Computed values

CoSi2 [Fm-3m], vacancy-mediated migration of platinum, starting from Pt on Si's site and a vacancy of Si, whose lowest pair has Pt moved to Co's site
functional: r2SCAN
remark: a structure wasn't relaxed in its final electronic state
Bader charge of Pt (in the lowest state): -1.51 e
magnetic moment of Pt (in the lowest state): 0 μB
relaxation volume (in the lowest state): -5.3 Å³
shortest Pt-Si distance (in the lowest state): 2.41 Å
shortest Pt-Co distance (in the lowest state): 2.57 Å

O-covered Pt(111) (0.25 ML, fcc sites, 2×2), surface Pt atom (bonded to 9 Pt, and to O of the adsorbate; 1.2 Å below the adsorbate-free surface's top heavy atom) beside reacted acetic acid (split into C2H3O (on O and Pt) and OH (on Pt)), coverage 0.94 per nm²
functional: r2SCAN on r2SCAN+rVV10 geometries
remark: other products may be lower
Bader charge of Pt (ground state): 0.20 e
Bader charge of Pt (with the core hole, counting its charge): 0.20 e

Ti2AlC [P63/mmc], interstitial platinum atom (Pt_i)
functional: r2SCAN
Bader charge of Pt: -3.51 e
magnetic moment of Pt: 0 μB
relaxation volume: 13.5 Å³
shortest Pt-Al distance: 2.31 Å
shortest Pt-Ti distance: 2.85 Å

Pt atom inserted into amorphous Ni50Ta50, relaxed from the largest voids, mean over sites
functional: r2SCAN
remark: a learned potential made the glass
Bader charge of Pt (at rest): -1.44 e
Bader volume of Pt (at rest): 19.8 Å³
magnetic moment of Pt (at rest): 0 μB
distance from Pt to its nearest atom (at rest): 2.51 Å

Nb4N3 [I4/mmm], vacancy-mediated migration of platinum, on Nb's site, paired with a vacancy of Nb
functional: r2SCAN
Bader charge of Pt (in the lowest state): -0.70 e
magnetic moment of Pt (in the lowest state): 0 μB
relaxation volume (in the lowest state): 1.0 Å³
shortest Pt-N distance (in the lowest state): 2.55 Å
shortest Pt-Nb distance (in the lowest state): 2.60 Å

Pt atom inserted into amorphous Al2O3, charge +2, mean over cells' lowest sites
functional: r2SCAN
remark: a learned potential made the glass
Bader charge of Pt: 0.76 e
net spin moment: 0.0 μB

Pt_Ru in a-Ru50Ti50, mean over sites
functional: r2SCAN
remark: a learned potential made the glass
Bader charge of Pt: -1.55 e
Bader volume of Pt: 21.8 Å³
magnetic moment of Pt: 0 μB
distance from Pt to its nearest atom: 2.56 Å

VN [P-6m2], Pt migration by the vacancy mechanism, on V's site, paired with a vacancy of V
functional: r2SCAN
remark: a structure wasn't relaxed in its final electronic state
Bader charge of Pt (at the transition state): 0.54 e
magnetic moment of Pt (at the transition state): 0.01 μB
relaxation volume (at the transition state): 6.3 Å³
shortest Pt-N distance (at the transition state): 2.01 Å
shortest Pt-V distance (at the transition state): 2.53 Å

MoC [P-6m2], platinum-for-molybdenum substitution (PtMo)
functional: r2SCAN
Bader charge of Pt: 0.09 e
magnetic moment of Pt: 0 μB
relaxation volume: 0.8 Å³
shortest Pt-C distance: 2.26 Å
shortest Pt-Mo distance: 2.81 Å